LDA+U run on monoclinic SrMoO3 in C2/m, no. 12 finished: N(E) within ~0.4 eV of EF = 0.378 states/eV per atom
LDA+SOC run on monoclinic MgWSe4 in P2/c, no. 13 finished: N(E) within ~0.4 eV of EF = 0.341 states/eV per atom
GGA-PBEsol run on tetragonal LaCr2Ge2C in P4/mmm, no. 123 finished: N(E) within ~0.4 eV of EF = 0.716 states/eV per atom, spin polarisation near the Fermi level = 3.02 %, maximum atom-resolved spin moment = 0.537 μ_B
r²SCAN run on monoclinic Ca2HfZrSb2P2 in P2/m, no. 10 finished: N(E) within ~0.4 eV of EF = 0.157 states/eV per atom, largest normal-mode wavenumber at the simulation cell's Brillouin-zone center = 265.6 cm^-1, E_mix (ref. Ca2HfZrSb4 and Ca2HfZrP4, both P2/m) = 115.1 meV per atom